DFT results

| crystal | case | method | remark | core-level O 1s binding-energy shift (relative to O bonded to C in gaseous CO) [eV] |
|---|---|---|---|---|
| bare Si0.5Ge0.5(100) in the p(2×2) buckled-dimer reconstruction | O atom (bonded to C) of intact adsorbed CO, at a coverage of 0.82/nm² | PBEsol ΔSCF on r²SCAN+rVV10 geometries | not checked against measurements; one random arrangement of the alloy; less sure, as electrons probably drifted into a level that the hole pulls down | -4.66 |